Calculated properties

When B on Ce's site in ceria (CeO2) in Fm-3m (with chemical potentials relative to the elements of 0 eV for B and 0 eV for Ce) is calculated with r2SCAN with HSE06 band edges (remark: not checked against measurements), the defect formation energy ΔH_D,q (q = +3, E_F = E_V) is 3.61 eV, the defect formation energy ΔH_D,q (q = +2, E_F = E_V) is 5.93 eV, the defect formation energy ΔH_D,q (q = +1, E_F = E_V) is 7.00 eV, the defect formation energy ΔH_D,q (q = 0, E_F = E_V) is 8.51 eV, the defect formation energy ΔH_D,q (q = -1, E_F = E_V) is 9.41 eV and the defect formation energy at mid-gap is 7.59 eV. When cobalt aluminide in Pm-3m ([111] tensile deformation with full transverse and shear relaxation) is calculated with RPBE, the Cauchy stress at 30% tensile strain is 25.5 GPa and the Cauchy stress at 32.5% tensile strain is 24.9 GPa. When one NO molecule in borophosphosilicate glass with three B and two P to 14 Si (modelled as Si28B6P4O75) (at one cell's bottleneck, in a ring of 5 Si, 3 B, 2 P and 10 O atoms, centred 1.93 Å from the nearest atom of the undisturbed glass, closest contact N to O 2.33 Å) is calculated with r2SCAN+rVV10 (remark: not checked against measurements; the glass is a bond-switching model; the search can miss sites where the gas takes an electron or reacts), the E_TS − E_gas for permeation (TS: highest point of the easiest path through the glass, gas: free-gas reference state) is 0.68 eV, the migration energy E_m (deepest site to the peak of the lowest-barrier path across the glass) is 1.10 eV and the zero-point contribution to the permeation barrier is 0.05 eV. When the etch step *MoOCl2 + *Cl → MoOCl3(g) (the Mo is an adatom, and takes Cl from the terrace) on Mo(110) with 5.4×10¹⁴ Cl/cm² on its terrace (A = 1.12 nm² per surface cell) is calculated with RPBE//r2SCAN+rVV10 (remark: not checked against measurements; a structure isn't fully relaxed; the open-shell product is less sure), the E_des(product) is 2.04 eV. We ran rev-vdW-DF2 on CH3CCHC(CH3)O* → CH3CCHCCH3* + O* on Co/Si-terminated CoSi(100) (remark: this method missed its lab check) and found that its transition-state energy relative to the adsorbed reactant is 0.56 eV. We ran ωB97M-V//PBE0-D3(BJ) on the gas-phase reaction Bi(NEt2)3 → BiH(NEt2)2 + EtN=CHMe (remark: not checked against measurements) and found that its one-step activation enthalpy at 298 K is 216.9 kJ/mol, its single-step Gibbs free energy barrier at 298 K and 1 bar is 219 kJ/mol, its single-step Gibbs free energy barrier at 500 K and 1 bar is 219 kJ/mol and its single-step Gibbs free energy barrier at 700 K and 1 bar is 218 kJ/mol. When Ga_N in wurtzite gallium nitride (charge +2, spin 1, about C3v symmetry, nucleus: N with 4 Ga at 1.92 to 1.96 Å, 3.3 Å from the atom with the most spin, mean of 3 alike) is calculated with DD-PBE0 on HSE06 geometries, the isotropic part of the nitrogen-14 hyperfine tensor is 3.44 MHz, the dipolar hyperfine coupling T of ¹⁴N (A∥ = A_iso + 2T) is 1.05 MHz, the ¹⁴N quadrupole coupling constant e²qQ/h is -0.47 MHz and the Voronoi atomic spin population ρ is 0.037 electrons. When a Ga atom (bonded to 4 O; 3.64 Å from the defect) at an O vacancy (charge 0; the missing O was bonded to 2 In, 1 Ga and 1 Zn; nearest metals In at 1.9 Å, In at 2.2 Å, Ga at 2.4 Å, Zn at 3.0 Å and Zn at 3.4 Å) in amorphous In-Ga-Zn oxide (In:Ga:Zn = 2:1:3) is calculated with LAK on r2SCAN geometries (remark: such values missed their lab check; a learned potential made the glass; includes a lasting rearrangement of the glass), the ⁷¹Ga QCC (C_Q) is 15.9 MHz. When an isolated pair of neutral F and La atoms (lowest electronic state found, spin-unrestricted) is calculated with scalar-relativistic r2SCAN (remark: the basis may hold a barely bound electron too tightly), the twice the total spin projection (2S_z) at 0.35 Å is 0.00. When Ag cluster with 3 atoms on Ta(110) (lowest total energy among the structures sampled, no cluster-surface reaction) is calculated with RPBE (remark: the same calculation in r2SCAN+rVV10 missed its lab check), the average adatom–adatom binding energy per atom of the cluster, isolated-adatom reference (positive = attractive) is -0.04 eV, the binding energy of one atom to the rest of the adsorbed cluster, relative to an isolated adatom (positive if bound) is -0.05 eV, the energy per atom relative to the bulk metal is -0.54 eV and the E_b/n relative to isolated gas-phase atoms (positive = bound) is 2.56 eV. We ran transition-state theory on ωB97M-V//r2SCAN+rVV10 on the etch step (*N)Si(OH)3 + H2O(g) → *NH + Si(OH)4(g) (H2O breaking the last Si-N back bond; once the site has reacted with 2 H2O) on Si3N4(0001) (β phase) covered by NH2 at 6.0 per nm² and NH at 6.0 per nm² (A = 1.50 nm² per surface cell) (remark: r2SCAN+rVV10 missed its lab check on barriers) and found that its log10 of the gas-surface reaction rate per open site in s⁻¹ at 1 Torr and 25 °C, gas phase as the initial state is -19.3, its log10 of the gas-surface reaction rate per open site in s⁻¹ at 1 Torr and 250 °C, gas phase as the initial state is -10.3, its log10 of the gas-surface reaction rate per open site in s⁻¹ at 1 Torr and 600 °C, gas phase as the initial state is -5.3, its log10 of the rate constant (s⁻¹) from the adsorbed state at 25 °C is -16.9, its log10 of the rate constant (s⁻¹) from the adsorbed state at 250 °C is -4.4 and its log10 of the rate constant (s⁻¹) from the adsorbed state at 600 °C is 2.2. We ran DFT (r2SCAN) on an O atom (neighbours In at 2.04 Å (which has 5 O), In at 2.12 Å (6 O), In at 2.13 Å (5 O); 2.6 Å from the defect) at an O vacancy (charge +2; the missing O was bonded to 4 In; nearest metals In at 2.3 Å, In at 2.5 Å, In at 2.5 Å, In at 2.6 Å and In at 3.1 Å) in amorphous In2O3 (remark: such values missed their lab check; a learned potential made the glass) and found that its oxygen-17 quadrupolar coupling C_Q is 3.63 MHz and its electric field gradient asymmetry parameter is 0.38. When the band of the Si-O stretch of OH bonded to Si (mixed with the motion of the slab's own bonds; one mode per cell) at the reacting site before the step O-HfCl3* + H2O → O-HfCl2(OH)* + HCl (earlier: HfCl4 binds at O-H and loses Cl as HCl) on (101)-oriented alpha-cristobalite SiO2 with 4.9 Q3 Si-OH surface sites per nm² (A_cell = 1.6 nm²) is calculated with DFT (PBEsol) (remark: not checked against measurements), the IR band intensity per simulation cell (electric field along the surface normal) is 23 km/mol. We ran DFT (PBEsol) on a single Re adatom on bare α-Al2O3(0001) (unreacted with the surface) (remark: the same calculation in r2SCAN+rVV10 missed its lab check) and found that its E_b = E_slab + E_atom − E_slab+atom is 1.48 eV. We ran RPBE on the contact between hcp Os(0001) (bottom) and fcc Ir(111) (top) (stacking listed from the bottom, up to 0.4% strain, close-packed rows aligned) (remark: the same calculation in r2SCAN missed its lab check; an idealized interface) and found that its adhesion work of Ir atop Os is 4.97 J/m². We ran DFT (r2SCAN) on an O atom (bonded to 3 In and 1 Zn; 3.50 Å from the defect) at interstitial H (charge -1; as H on metal; nearest metals Zn at 1.6 Å, Ga at 1.8 Å, In at 3.0 Å, In at 3.2 Å and Zn at 3.3 Å) in amorphous In-Ga-Zn oxide (In:Ga:Zn = 2:1:1) (remark: such values missed their lab check; a learned potential made the glass; usually not the lowest form at this charge; the sign means little, as η is near 1) and found that its oxygen-17 quadrupolar coupling C_Q is 1.82 MHz and its electric field gradient asymmetry parameter is 0.97. We ran r2SCAN+rVV10 on the (31-40)-oriented 180° domain wall in CuBr with the wurtzite structure (IDB* inversion domain boundary, kinks every 3½ unit cells, wall step by motion of these kinks) (remark: not checked against measurements; small changes of the gap are unreliable) and found that its calculated band gap (of a single domain, on the supercell's k-mesh) is 0.9 eV, its calculated band gap (with the walls, on the supercell's k-mesh) is 0.8 eV, its valence-band offset relative to a single domain is 0.02 eV and its E_c − E_c(single domain) is -0.15 eV. We ran PBE0-D3(BJ) on the gas-phase reaction HfCp(OiPr)3 → HfCpH(OiPr)2 + Me2CO (remark: not checked against measurements) and found that its 298 K reaction enthalpy is 201.5 kJ/mol and its reaction entropy at 298 K and 1 bar is 180 J/(mol K). We ran r2SCAN + SOC + Boltzmann transport with a constant mean free path on B2 ScCd in Pm-3m (r2SCAN-relaxed structure) (remark: the same calculation in r2SCAN missed its lab check) and found that its ordinary R_H (295 K, B → 0) is 1.35 ×10⁻¹⁰ m³/C. When one Ga atom on free-standing monolayer 1T-SnS2 with one S vacancy in the upper face is calculated with RPBE on r2SCAN+rVV10 geometries (remark: not checked against measurements), the ΔE‡ for passage through the sheet from the most stable site is 2.14 eV. When C_Si-Cu_i in c-silicon (net magnetization 1 μB (q = 0), 0 μB (q = -1), metastable geometry for q = 0) is calculated with DFT (r2SCAN) (remark: one charge is never the lowest (negative U); the pair isn't bound at some charges; one vibration describes it poorly; such values missed their lab check), the Huang–Rhys S of the final charge state 0 after a vertical transition at the geometry of charge state -1 is 38, the ħω_eff, charge state q = 0, along the 0/-1 configuration coordinate is 10 meV, the Huang–Rhys S of the final charge state -1 after a vertical transition at the geometry of charge state 0 is 23, the ħω_eff, charge state q = -1, along the 0/-1 configuration coordinate is 13 meV and the emission linewidth at 0 K for hole capture by the -1 charge state is 0.06 eV. When 4H-silicon carbide in P6_3mc (4H phase, silicon k position) is calculated with DFT (PBEsol), the Si-C bond length (4 nearest C atoms) is 1.89 Å and the force constant k of the Si–C stretch (4 nearest C atoms) is 10.3 eV/Å². When Si-doped GaAs (F-43m, 6.25% of Ga sites substituted, 1.4×10²¹ cm⁻³) (periodic dopants in charge state q = 0, undoped lattice parameters from r2SCAN, w/o SOC) is calculated with LAK on r2SCAN geometries (remark: not checked against measurements; the sampled k-points may miss some valleys), the E_F − E_C (undoped host with the same number of electrons in jellium) is 0.697 eV. When Cl in place of one Ta atom 0.8 Å below the Si-terminated TaSi2(10-12) surface (Cl relaxes off the site) is calculated with r2SCAN+rVV10 on rescaled rev-vdW-DF2 geometries (remark: the same calculation in rev-vdW-DF2 missed its lab check on pure metals; metastable, as the impurity lies over 1 eV lower away from the site), the substitution energy ΔE_sub (Cl source: HCl gas minus 0.5 H2, Ta sink: solid Ta) is 2.02 eV and the segregation energy relative to the equivalent site 4.2 Å below the surface (negative if this site is favored) is -3.99 eV.